Calculated properties

With DFT (PBEsol), we obtain for B2 CoFe [Pm-3m] a spin polarisation near the Fermi level of -64.38 % and a largest spin moment on one atom of 2.761 μB. In the lab, it shows an ordered moment of 3 μB (B2, for Fe, ordered alloy, approximate value, polarised neutron diffraction).

With HSEsol, we obtain for Zr substituting for Sc (next to 1 Co and 7 Ir) in Sc3Ir2Co [P-3m1] (16.7% Zr) (remark: doubtful: the average over energy may be far from the value at the Fermi level itself, and can even change the other way) a spin polarisation near the Fermi level of 35.51 %.

With r2SCAN+rVV10, we obtain for a FeNiZn<sub>2</sub>(110) slab [P4/mmm] (3.7 Å thin film) (remark: doubtful) a spin polarisation near the Fermi level of -21.10 %.

With v2-sregTM, we obtain for a neutral chromium monovacancy in CrAl [P4/nmm] (supercell of 32 atoms) (remark: doubtful) a spin polarisation near the Fermi level of -0.92 %, a net spin moment of the cell of 1.733 μB and a largest spin moment on one atom of 1.629 μB.

Calculations on a U<sub>2</sub>RuC<sub>2</sub>(001) slab [I4/mmm] (12.3 Å thin film) with DFT (LDA) (remark: doubtful) yield a spin polarisation near the Fermi level of 30.50 %.

Calculations on an IrCoPtAl(110) slab [P4mm] (3.9 Å thin film) with SCAN+rVV10 (remark: doubtful) yield a spin polarisation near the Fermi level of -33.89 %.

With r2SCAN+D3(BJ), we obtain for Br substituting for S (site 2 of 8) in MoVSn2S8 [P3m1] (1 in 32) (remark: doubtful: the average over energy may be far from the value at the Fermi level itself, and can even change the other way) a spin polarisation near the Fermi level of 24.32 %.

Calculations on the (100) surface of GdCu2Ge2 [I4/mmm] (4.0 Å film) with DFT (PBEsol) yield a spin polarisation near the Fermi level of -19.28 % and a largest spin moment on one atom of 6.941 μB.

Calculations on a MnGa<sub>12</sub>(001) slab [Im-3] (7.5 Å thin film) with DFT (PBEsol) yield a spin polarisation near the Fermi level of -2.83 % and a largest spin moment on one atom of 2.679 μB.

Calculations on the (100) surface of TaFePt2 [I4/mmm] (3.8 Å film) with DFT (r2SCAN) (remark: doubtful) yield a spin polarisation near the Fermi level of -11.78 %.

Calculations on a CoPt<sub>3</sub>(110) slab [P4/mmm] (7.7 Å thin film) with DFT (PBEsol) yield a spin polarisation near the Fermi level of -23.30 % and a largest spin moment on one atom of 1.988 μB.

Calculations on a (001)-oriented film of FeRh<sub>2</sub>Al<sub>8</sub> (about 11 Å thick, orientation given in the ordered crystal's axes, with indium in place of the outermost aluminum) with DFT (PBEsol) (remark: doubtful) yield a spin polarisation near the Fermi level of 5.77 % and a largest spin moment on one atom of 0.328 μB.

Calculations on a cobalt-on-copper substitution (site 1 of 2) in Y-124 (Ba<sub>2</sub>YCu<sub>4</sub>O<sub>8</sub>) (Co doping level: 12.5%) with DFT (r2SCAN) yield a spin polarisation near the Fermi level of -13.48 % and a largest spin moment on one atom of 1.749 μB.

With r2SCAN+rVV10, we obtain for Fe substituting for V in Zr2TiVN4 [R3m] (1 in 4) a spin polarisation near the Fermi level of 13.54 %, a net spin moment of the cell of 8.793 μB and a largest spin moment on one atom of 3.416 μB.

Calculations on the (001) surface of Mn6Co5Ni [Immm] (6.0 Å film) with hybrid DFT (HSE06) (remark: doubtful) yield a spin polarisation near the Fermi level of 11.69 %.

With DFT (PBEsol), we obtain for Mn<sub>5</sub>Te<sub>6</sub> [R-3] a spin polarisation near the Fermi level of -27.37 %, a shear modulus (Hill average) of 32.14 GPa, a Young's modulus (Hill average) of 76.16 GPa, an elastic constant C11 of 76.34 GPa, an elastic constant C12 of 22.30 GPa and an elastic constant C13 of 22.40 GPa.